| compound | method | remark | reaction energy with each species adsorbed separately [eV] |
|---|---|---|---|
| splitting of Mo(PF3)4* into Mo(PF3)3* and PF3* on the tetragonal MoSi2(112) surface with silicon as the outermost layer | r2SCAN+rVV10//rev-vdW-DF2 | this method puts whole depositions too far uphill; the surface itself rearranges | -0.57 |
| surface reaction WOF4_ads → WF4_ads + O_ads on single-crystal W(110) | optB88-vdW//rev-vdW-DF2 | this method puts whole depositions too far uphill | -0.94 |